First-principles data

Task: estimate the ωB97X result for Zn$_{6}$CdO$_{7}$ (#44).
Answer: calculated widest gap near the Fermi level 7.037 eV and calculated gap between filled and empty levels 7.037 eV

Task: estimate the HSE06 result for Ag replacing Zn in LiNbO3-type zinc tin trioxide (#161) (substitution level 1/8) (remark: doubtful).
Answer: calculated widest gap near the Fermi level 1.319 eV
In the lab, undoped ZnSnO3 (R3c) shows a band gap of 3.4 eV.

Task: estimate the GW (G0W0@r²SCAN) result for neutral Sb on the P site (site 2 of 2) in Ga$_{7}$P$_{2}$As$_{2}$Sb$_{3}$ (#8) (28-atom host supercell).
Answer: calculated widest gap near the Fermi level 0.838 eV and calculated gap between filled and empty levels 0.838 eV

Q: What does DSH give for a neutral O vacancy (site 5 of 7) in Zn$_{4}$Cd$_{2}$MgO$_{7}$ (#8) (42-atom host supercell)?
A: The calculated widest gap near the Fermi level is 2.179 eV and the calculated gap between filled and empty levels is 2.179 eV.

Q: What does r²SCAN+rVV10 give for Se substituting for Al in AgAlO2 (P63/mmc) (1 in 8)?
A: The calculated widest gap near the Fermi level is 1.535 eV and the calculated gap between filled and empty levels is 0.000 eV.
Measurements on undoped AgAlO2 (orthorhombic β, Pna21) find a band gap of 2.95 eV.

Q: What does CAM-B3LYP+SOC give for SnGe$_{2}$Si$_{3}$N$_{8}$ (#160)?
A: The calculated widest gap near the Fermi level is 6.912 eV and the calculated gap between filled and empty levels is 6.912 eV.

Task: estimate the r²SCAN result for a neutral O self-interstitial in Cr$_{3}$KO$_{8}$ (#2) (36-atom host supercell).
Answer: calculated widest gap near the Fermi level 1.079 eV and calculated gap between filled and empty levels 1.079 eV

Task: estimate the HSE06 result for a neutral Pb vacancy in Ti$_{2}$PbSrO$_{6}$ (#12) (40-atom host supercell).
Answer: calculated widest gap near the Fermi level 2.271 eV and calculated gap between filled and empty levels 2.271 eV
In experiments on Pb0.5Sr0.5TiO3 (alloy), the optical gap is 3.55 eV (film).

Task: estimate the WC result for Mg replacing In in GaInSSe (#10) (substitution level 1/8).
Answer: calculated widest gap near the Fermi level 0.679 eV and calculated gap between filled and empty levels 0.000 eV

Q: What does HSE06 give for P replacing N in H$_{3}$GaNF$_{3}$ (#5) (substitution level 1/6)?
A: The calculated widest gap near the Fermi level is 6.199 eV and the calculated gap between filled and empty levels is 6.199 eV.

Task: estimate the HSE06 result for Zn replacing Cd in Cd$_{2}$GeAs$_{4}$ (#62) (substitution level 1/8).
Answer: calculated widest gap near the Fermi level 0.732 eV and calculated gap between filled and empty levels 0.732 eV

Q: What does HSE06 give for ordered Mg$_{0.625}$Zn$_{0.375}$O (#6)?
A: The calculated widest gap near the Fermi level is 4.472 eV and the calculated gap between filled and empty levels is 4.472 eV.

Task: estimate the PBEsol+D3(BJ) result for ZnGa2Se4 (P-42m).
Answer: calculated widest gap near the Fermi level 1.102 eV and calculated gap between filled and empty levels 1.102 eV
Experimentally, ZnGa2Se4 (phase not stated) has a band gap of 2.2 eV (298 K, approximate; structure uncertain).

Q: What does HSE06 give for Ti$_{2}$MgCaO$_{6}$ (#146)?
A: The calculated widest gap near the Fermi level is 5.331 eV and the calculated gap between filled and empty levels is 5.331 eV.

Q: What does MGGAC give for C replacing P (site 4 of 6) in Al$_{3}$Ga$_{5}$P$_{6}$As$_{2}$ (#8) (substitution level 1/12)?
A: The calculated widest gap near the Fermi level is 2.000 eV and the calculated gap between filled and empty levels is 0.000 eV.

Task: estimate the HSE06 result for Bi substituting for Sb (site 2 of 2) in Al2PSb (R3m) (1 in 8).
Answer: calculated widest gap near the Fermi level 0.900 eV and calculated gap between filled and empty levels 0.900 eV